Calculations on Zr3InN [Pm-3m] with HSE06 hybrid DFT yield a computed band gap of 0.0 eV.